According to HISS, AsBiLa4Se2 (P2/m, #10) has an electronic density of states near the Fermi level (within about 0.4 eV) of 0.348 states/eV per atom.
At the HSE06 level, a (110)-oriented surface of AlNiRh2 (Fm-3m, #225) (film 4.2 angstroms in thickness) shows an electronic density of states near the Fermi level (within about 0.2 eV) of 0.426 states/eV per atom, a degree of spin polarisation around EF of -63.27 % and a largest atomic spin magnetic moment of 1.401 μB.
According to r2SCAN, the neutral Pb self-interstitial (Pb_i) in Pb2Se5 (P1, #1) (supercell of 35 atoms) has a theoretical widest gap in the density of states around EF of 0.657 eV and a theoretical highest occupied to lowest unoccupied eigenvalue gap of 0.657 eV.
At the optPBE-vdW level, the (11-20) surface of RuTlF6 (R-3m) (11.5 Å film) (remark: doubtful: it includes the strain energy of another functional's geometry) shows a surface energy per unit area of 0.20 J/m2.